Calculated properties

## TiTaAl2 [Pmmm], at 3 GPa
EAM (force field) results
remark: doubtful: it relaxed to a cell whose proportions differ from the given one's by over 8%
volume: 17 Å³/atom

## TiNbO4 [Cmmm], +1% [001] uniaxial strain
PBE results
volume: 11 Å³/atom